Computed values

- tetragonal CsNaPo (100) surface (space group P4/nmm), 5.4 Å thick layer: HSEsol (remark: doubtful: it includes the strain energy of another functional's geometry) surface formation energy 0.21 J/m²
- orthorhombic La2RhSn4 (110) surface (space group Amm2), 8.1 Å thick layer: r2SCAN+rVV10 surface formation energy 1.16 J/m²
- monoclinic Sr2Ag (110) surface (space group C2/m), 12.0 Å thick layer: HSE06 hybrid DFT (remark: doubtful: it includes the strain energy of another functional's geometry) surface formation energy 0.52 J/m²
- orthorhombic CaIrGa4 (001) surface (space group Pmma), 13.8 Å thick layer: PET-MAD-S 1.6 (machine-learned potential) surface formation energy 0.97 J/m²
- tetragonal CdSn4Se5 (100) surface (space group I4/m), 9.3 Å thick layer: PET-MAD-S 1.6 (machine-learned potential) surface formation energy 0.27 J/m²
- tetragonal BaNiSi (101) surface (space group P4/nmm), 11.1 Å thick layer: r2SCAN meta-GGA surface formation energy 0.71 J/m²
- BaLaAgS3 (space group P21/m), (010) surface, 4.2 Å film: HSE06 hybrid DFT surface formation energy 0.43 J/m²
- orthorhombic AgCu3 (110) surface (space group Imma), 7.9 Å thick layer: optPBE-vdW (remark: doubtful: it includes the strain energy of another functional's geometry) surface formation energy 1.34 J/m²